r2SCAN gives Nb5Au2Zn (P4/mmm) (remark: the magnetic order is undecided) a largest site-resolved magnetic moment of 0.27 μB, a magnetic polarization J of 0.04 T, an abs(P(EF)) of 16 % and an energy change from FM to the most stable non-FM ordering of 4 meV per magnetic atom.
r2SCAN gives GaMn3 (I4/mmm) a mean energy for a set of vacant lattice sites of 1.26 eV.